crystal & theory & work of separation [J/m²] & shortest distance across [Å] & interface dipole [eV] \\
\hline
hexagonal InN(11$\bar{2}$0) covered by cubic ZnGa$_2$O$_4$(100) & r2SCAN+rVV10 & 2.86 & 1.90 & 1.44 \\
cubic CdSe(110) covered by cubic ZnTe(110) & r2SCAN+rVV10 & 0.94 & 2.45 & 0.01 \\